* Zn3Ni2Nb (space group P4/mmm, tetragonal): PET-OMat-S (machine-learned potential) bulk modulus B 145 GPa